Calculated properties

crystal  space group  theory  result
Ga2 In1 Sn3  Pn-3m  DFT (r2SCAN)  interband ε2 (3 eV) 14; interband ε2 (5 eV) 2.9
C1 Ho1 Rh3  Pm-3m  DFT (r2SCAN)  bulk modulus 218 GPa